DFT results

compound; case; method; remark; first-neighbour distance of the Rh atom [Å]
rhodium interstitial in amorphous Zn2SiO4; charge state q = 0, lowest-energy site per supercell, averaged over supercells; DFT (r2SCAN); "this method missed its lab check; a learned potential made the glass"; 2.04
an extra Rh atom in amorphous Si4O5N2; charge +2, mean over cells' lowest sites; DFT (r2SCAN); "this method missed its lab check; a learned potential made the glass"; 1.93